- methylated amorphous SiO2 (a model of SiOCH), with 2.8 Si-CH3 and 1.4 OH per nm², reaction O-H* + MoCl5 → O-MoCl4* + HCl at a full inhibitor layer of bis(dimethylamino)dimethylsilane (bound by SiMe2(NMe2)2 + H* → SiC4H12N* + C2H7N; 0.7 per nm²), 1.45 nm² cell, gas at 10 Pa: transition-state theory on optB88-vdW//r2SCAN+rVV10 (remark: not checked against measurements; its electronic state is in doubt; one patch of a glass that a learned potential made; the adsorbed precursor is ionized, so this holds only at about one per cell; the slab may have a lower form; with estimated vibrations) Arrhenius parameter E$_a$ for the rate constant from the adsorbed state at 400 °C 2.24 eV, log10[k(400 °C)/s⁻¹] for the adsorbed precursor state reacting -4.9